DFT results

TlPb2Se3 (space group Immm, orthorhombic); r2SCAN+rVV10; enthalpy of formation: -0.54 eV/atom
HfTa2Te6 (space group C2/m, monoclinic); r2SCAN+rVV10; enthalpy of formation: -0.58 eV/atom
NdFe6Ga6 (space group Immm, orthorhombic); DFT-r2SCAN; enthalpy of formation: -0.24 eV/atom
ScHf3 (space group P63/mmc); DFT-r2SCAN; enthalpy of formation: 0.01 eV/atom
Bi2ScSe4Cl (space group C2/m, monoclinic); r2SCAN+rVV10; enthalpy of formation: -1.05 eV/atom
LaHfN2 (space group R-3m, rhombohedral); DFT-r2SCAN; enthalpy of formation: -1.78 eV/atom
alpha-MnMoO4 (space group C2/m, monoclinic); r2SCANh; enthalpy of formation: -2.16 eV/atom; vs observed: formation enthalpy = -2.058 eV/atom (298 K, solution calorimetry)
Cu2MgSiSe4 (space group I-42m, tetragonal); DFT-HSE06; enthalpy of formation: -0.69 eV/atom
LiBaB3S6 (space group Cc, monoclinic); r2SCAN+rVV10; enthalpy of formation: -1.06 eV/atom
CaMg8Pd4 (space group I4/mmm); DFT-r2SCAN; enthalpy of formation: -0.48 eV/atom
SmSbO4 (space group P21/c, monoclinic); r2SCANh; enthalpy of formation: -2.61 eV/atom
Ti3Nb3Sn2 (space group R32, rhombohedral); DFT-r2SCAN; enthalpy of formation: -0.28 eV/atom